Calculated properties

Compound	Symmetry	Case	Functional	Result
Be1 Ca7 F48 Mg16	Cm	-	r²SCAN0	volume per atom 12.8 A^3/atom
Th2Te3	I4/mmm	-	rev-vdW-DF2	net magnetic moment μ 0.00 Bohr magnetons per atom
CaPbLaOF5	P3m1	-	PBE0	calculated band gap Eg 6.31 eV
(101) Mg3 S1 Se2 surface	Cc	-	r²SCAN+rVV10	surface formation energy 0.68 J/m²
Au17 In15 Th16	I-43m	-	r2SCAN meta-GGA	ΔHf -0.72 eV atom⁻¹
Ba9 K2 O4 Sn3	Cmmm	-	r²SCAN+rVV10	volume per atom 31.1 A^3/atom
Lu3 O6 Y1	R-3	-	PBE0	ΔHf -3.66 eV atom⁻¹
Ce1 Ni5	P6/mmm	-	r²SCAN, from the Fermi surface	average plasma frequency ωp 3.42 eV
BaAu2O4	Pnma	-	r2SCAN meta-GGA	net magnetic moment μ 0.00 Bohr magnetons per atom
Cr1 O24 Sr7 Ta4 V4	P-42m	-	r²SCAN+U	volume per atom 12.3 A^3/atom
Mg11Hg4SiTe16	I-42m	-	HSEsol	calculated SOC-corrected band gap 0.65 eV; volumetric mass density 4.87 g/cc; decomposition energy ΔEd (compound minus competing phases) 65 meV/atom
Li2Bi2TeSe3	R-3m	-	r²SCAN+rVV10	net magnetic moment μ 0.00 Bohr magnetons per atom
Hf1 K1 O4 Rb1	P2_1/c	-	G0W0 from r²SCAN, before the exciton	calculated Eg (G0W0, no excitonic correction) 6.90 eV
Co5Pd10B	I4	(213) surface, slab: large	r2SCAN meta-GGA	H2O adsorption energy (r2SCAN) -0.59 eV; NH3 adsorption energy (r2SCAN) -0.92 eV; r2SCAN adsorption energy difference (H2O minus NH3) 0.33 eV
Pr2Si2C9	P6/mmm	-	r²SCAN+rVV10	ΔHf -0.23 eV atom⁻¹
stannite Cu2ZnSiTe4	I-42m	-	HSEsol	volume per atom 26.0 A^3/atom
In1 La3 Te2	Cmcm	-	r²SCAN+rVV10	net magnetic moment μ 0.00 Bohr magnetons per atom
Ga2GeO5	P2/m	-	HSE06 hybrid DFT	calculated band gap Eg 4.28 eV
Al20 Ga6 Na2 Ni1 O41	C2/m	-	HSE06 hybrid DFT	calculated minimum direct band gap 4.37 eV
Be1 Lu2 O6 Si1	P2_1/c	-	HSE06 hybrid DFT	calculated minimum direct band gap 8.06 eV
beta-SrHfS3	-	-	r²SCAN+rVV10	volume per atom 23.0 A^3/atom
MnAl30GeO48	P1	-	PBE0	calculated band gap Eg 5.21 eV
O6 Pb1 Pt1 Te1	P-31c	-	r2SCAN meta-GGA	net magnetic moment μ 0.00 Bohr magnetons per atom
Au3 C2 Mo4 Pd1	P-3m1	-	r2SCAN meta-GGA	volumetric mass density 12.63 g/cc; decomposition energy ΔEd (compound minus competing phases) 127 meV/atom; cohesive energy per atom 5.20 eV atom⁻¹; DOS at the Fermi level 0.68 per eV per atom